[r²SCAN molecular dynamics] AlF3, recoiling Al atom, α-AlF3 structure, bonded to 6 F, 176-atom cell at 0 K, kicked about 3° off [10-10], 40° from pointing at a bonded neighbour, on a line that passes 1.1 Å from the F atom 1.4 Å ahead: greatest kinetic energy of any other atom (after a recoil of 35.7 eV) = 5.3 eV, greatest kinetic energy of any other atom (after a recoil of 42.8 eV) = 6.1 eV, greatest kinetic energy of any other atom (after a recoil of 51.4 eV) = 9.3 eV, greatest kinetic energy of any other atom (after a recoil of 61.6 eV) = 12.6 eV, greatest kinetic energy of any other atom (after a recoil of 74 eV) = 15.6 eV, greatest kinetic energy of any other atom (after a recoil of 81 eV) = 16.8 eV
[r²SCAN molecular dynamics] boron nitride (BN), nitrogen recoil atom, hexagonal BN structure, bonded to 3 B, 192-atom cell at 0 K, at r2SCAN+rVV10's lattice, kicked along [0.76 -1 0.24 -0.22], 24° from pointing at a bonded neighbour, on a line that passes 0.6 Å from the B atom 1.3 Å ahead: greatest kinetic energy of any other atom (after a recoil of 35.7 eV) = 11.9 eV